{"compound": "C14 MoBe2", "method": "r²SCAN", "optical transmission window width above the lowest-energy plasmon [eV]": 0.00, "hyperbolic bandwidth [eV]": 0.00, "perceptual lightness L*": 81, "minimum ħω_p over polarizations [eV]": 3.38}
{"compound": "SrSnP", "space_group": "P4/nmm", "method": "GGA-PBEsol", "phonon-limited electrical resistivity at 300 K in the lowest-resistivity direction [μΩ cm]": 26.04, "ratio of the resistivity along the least conductive direction to that along the most conductive": 4.76, "phonon contribution to the electrical resistivity at 77 K (Ziman formula) [μΩ cm]": 7.42, "phonon-limited (1/ρ)(dρ/dT) at T = 300 K [% per K]": 0.35, "Drude relaxation time at 300 K [fs]": 8.1, "PBEsol plasma energy [eV]": 4.13}
{"compound": "α-GeTe", "space_group": "R3m", "method": "r2SCAN with independent particles and optB86b-vdW's gap, where absorption reaches 1 per μm", "remark": "by direct transitions alone, 0.21 eV above the indirect gap", "optical absorption edge taken at α = 1 μm⁻¹ [eV]": 0.74}
{"compound": "SrIr2S4", "space_group": "C2/m", "method": "r²SCAN", "formation enthalpy [eV per atom]": -0.98}